Simulation summary

Sr3TeO6 in R-3 | PBEsol | effective mass of electrons 0.45 m_e
NbCoAl in Amm2, +0.5% uniaxial strain along [010] | PBEsol | cell volume per atom 13.7 Å^3/atom
Pt₆FeMn in Fm-3m, constrained to the MnFeNi₆ lattice | PBEsol | calculated band-gap energy 0.00 eV
sudburyite (PdSb), at 1 GPa | PBE | calculated band-gap energy 0.00 eV [lab value: PdSb (B8_1, P63/mmc) at ambient pressure: band gap = 0 eV (a metal, no gap)]
Sn₂NbS₃Se₃ in P3m1, -4.5% biaxial strain parallel to (0001) | rev-vdW-DF2 | N(E_F) 0.301 states/eV per atom | strain energy per atom 46.14 meV/atom | average of the two in-plane principal stresses (tension taken as positive) -7.477 GPa
CuCoTi in Imma | optB88-vdW (remark: doubtful: it includes the strain energy of another functional's geometry) | formation energy per atom -0.14 eV atom⁻¹
AlB₅As₆ in Amm2 | GFN1-xTB (tight binding) (remark: doubtful: it relaxed to a cell whose proportions differ from the given one's by over 8%) | lowest ω_opt(Γ) (< 0 if imaginary) -272.5 1/cm
W2MoO9 in Cmmm, +2% biaxial strain in the (001) plane | HSE06@PBE | calculated smallest direct gap 2.443 eV